Calculated properties

With r2SCAN+U, we obtain for MnTaO3F (space group P-1) an absolute value of the nuclear quadrupole coupling constant of tantalum of 1006 MHz, a highest zero-field quadrupole resonance frequency of the Ta nuclei of 215 MHz, a zz component of the F electric-field-gradient tensor in its principal axis system of -5.53 ×10²¹ V/m² and an asymmetry parameter of the electric field gradient at F of 0.80.
Calculations on CrH₁₆C₈O₂Br₂ (space group P1̄) with r2SCAN+rVV10 yield an absolute value of the nuclear quadrupole coupling constant of oxygen of 12.4 MHz, a highest zero-field quadrupole resonance frequency of the O nuclei of 3.45 MHz, a zz component of the Br electric-field-gradient tensor in its principal axis system of 13.0 ×10²¹ V/m², an asymmetry parameter of the electric field gradient at Br of 0.77, an absolute value of the nuclear quadrupole coupling constant of bromine of 96.7 MHz and a highest zero-field quadrupole resonance frequency of the Br nuclei of 53.0 MHz.
With DFT (r2SCAN), we obtain for Mg₂HfPd₃ (space group Cmmm) an absolute value of the nuclear quadrupole coupling constant of hafnium of 445 MHz and a highest zero-field quadrupole resonance frequency of the Hf nuclei of 94.9 MHz.
Calculations on Nb₂ZnIn (space group P4/mmm) with DFT (r2SCAN) yield an absolute value of the nuclear quadrupole coupling constant of zinc of 18.9 MHz, a highest zero-field quadrupole resonance frequency of the Zn nuclei of 5.67 MHz, a zz component of the In electric-field-gradient tensor in its principal axis system of -14.8 ×10²¹ V/m², an asymmetry parameter of the electric field gradient at In of 0.00, an absolute value of the nuclear quadrupole coupling constant of indium of 276 MHz and a highest zero-field quadrupole resonance frequency of the In nuclei of 45.9 MHz.
With r2SCAN+rVV10, we obtain for Ba₂Sr₃Sb₃ (space group P6₃/mcm) an absolute value of the nuclear quadrupole coupling constant of strontium of 45.6 MHz, a highest zero-field quadrupole resonance frequency of the Sr nuclei of 7.45 MHz, a zz component of the Sb electric-field-gradient tensor in its principal axis system of -6.07 ×10²¹ V/m², an asymmetry parameter of the electric field gradient at Sb of 0.99, an absolute value of the nuclear quadrupole coupling constant of antimony of 79.7 MHz and a highest zero-field quadrupole resonance frequency of the Sb nuclei of 21.1 MHz.
With r2SCAN+U, we obtain for MgNiP₂O₇ (space group P1̄) an absolute value of the nuclear quadrupole coupling constant of nickel of 34.9 MHz and a highest zero-field quadrupole resonance frequency of the Ni nuclei of 18.4 MHz.
With DFT (r2SCAN), we obtain for Ba6NiPdAu2 (space group R3) an absolute value of the nuclear quadrupole coupling constant of palladium of 2.94 MHz and a highest zero-field quadrupole resonance frequency of the Pd nuclei of 0.881 MHz.
With r2SCAN+U+rVV10, we obtain for VOBr (space group Pmmn) an absolute value of the nuclear quadrupole coupling constant of oxygen of 1.15 MHz, a highest zero-field quadrupole resonance frequency of the O nuclei of 0.345 MHz, a zz component of the Br electric-field-gradient tensor in its principal axis system of -13.1 ×10²¹ V/m², an asymmetry parameter of the electric field gradient at Br of 0.18, an absolute value of the nuclear quadrupole coupling constant of bromine of 97.4 MHz and a highest zero-field quadrupole resonance frequency of the Br nuclei of 49.0 MHz.
With r2SCAN+rVV10, we obtain for SrLa₂Te₄ (space group Cmcm) an absolute value of the nuclear quadrupole coupling constant of lanthanum of 19.7 MHz and a highest zero-field quadrupole resonance frequency of the La nuclei of 4.19 MHz.
With r2SCAN+rVV10, we obtain for MnAl₂Te₄ (space group P4̄2m) an absolute value of the nuclear quadrupole coupling constant of aluminum of 0.752 MHz, a highest zero-field quadrupole resonance frequency of the Al nuclei of 0.211 MHz, a zz component of the Te electric-field-gradient tensor in its principal axis system of -27.1 ×10²¹ V/m² and an asymmetry parameter of the electric field gradient at Te of 0.61.
With r2SCAN+U, we obtain for double perovskite Sr₂CuOsO₆ an absolute value of the nuclear quadrupole coupling constant of copper of 92.1 MHz and a highest zero-field quadrupole resonance frequency of the Cu nuclei of 46.0 MHz.
Calculations on ZnBeTe2 (space group I-42d) with r2SCAN+rVV10 yield an absolute value of the nuclear quadrupole coupling constant of beryllium of 0.029 MHz, a highest zero-field quadrupole resonance frequency of the Be nuclei of 0.015 MHz, a zz component of the Te electric-field-gradient tensor in its principal axis system of -1.52 ×10²¹ V/m² and an asymmetry parameter of the electric field gradient at Te of 0.15.